Calculated properties

* Ag<sub>2</sub>I<sub>6</sub>Te (R-3, #148): r²SCAN+D3(BJ) formation energy from the elements -0.44 eV per atom
* In6NSbP2As2 (Cm): LDA (remark: doubtful: it includes the strain energy of another functional's geometry) formation energy from the elements -0.09 eV per atom